Calculations on YMg2Al9 (R-3m) with r2SCAN meta-GGA yield a C11 of 121 GPa, a C12 of 57.1 GPa, a C13 of 47.0 GPa, a C33 of 134 GPa, a C44 of 30.9 GPa and a C14 of 0.2 GPa. Calculations on monoclinic Cs3RhCl6 (C2/m) with r2SCAN+rVV10 yield an occupation n_5p per Cs atom of 6.0, a VBM-referenced center of mass of the occupied Cs 5p partial DOS of -7.11 eV, an occupation n_4d per Rh atom of 7.6, a VBM-referenced center of mass of the occupied Rh 4d partial DOS of -1.83 eV, an occupation n_3p per Cl atom of 5.6 and a VBM-referenced center of mass of the occupied Cl 3p partial DOS of -2.18 eV.